Calculations on Ni substituting for Si in 4H-SiC (4H polytype, charge 0, spin 1, on the hexagonal site of Si, about Cs symmetry, nucleus: Ni with 4 C at 1.95 to 1.97 Å, part of the defect and with the most spin) with DD-PBE0 on HSE06 geometries (remark: transition-metal guests' couplings missed their lab check; much of the isotropic part may be the PAW potential's error; the orbital term is left out, and may be large) yield an isotropic ⁶¹Ni hyperfine coupling a of 32.2 MHz. Calculations on a Ni substitutional in diamond cubic Si (space group Fd-3m, #227) (charge -2, spin 1, about C3v symmetry, nucleus: Ni with 4 Si at 2.25 to 2.26 Å, part of the defect and with the most spin) with HSE06 (remark: transition-metal guests' couplings missed their lab check; much of the isotropic part may be the PAW potential's error; the orbital term is left out, and may be large) yield an isotropic ⁶¹Ni hyperfine coupling a of 21.4 MHz. Calculations on Ni substituting for Ga in wurtzite GaN (charge -1, spin 1, about C1 symmetry, nucleus: Ni with 4 N at 2.01 to 2.03 Å, part of the defect and with the most spin) with r2SCAN on HSE06 geometries (remark: transition-metal guests' couplings missed their lab check; much of the isotropic part may be the PAW potential's error; the orbital term is left out, and may be large) yield an isotropic ⁶¹Ni hyperfine coupling a of 41.1 MHz. With HSE06, we obtain for Ni substituting for Hf in monoclinic HfO₂ (space group P2₁/c, #14) (charge -1, spin 1/2, about C1 symmetry, nucleus: Ni with 6 O at 1.86 to 2.22 Å, part of the defect and with the most spin) (remark: transition-metal guests' couplings missed their lab check; the ground state is unsure; much of the isotropic part may be the PAW potential's error; the orbital term is left out, and may be large) an isotropic ⁶¹Ni hyperfine coupling a of 46.2 MHz.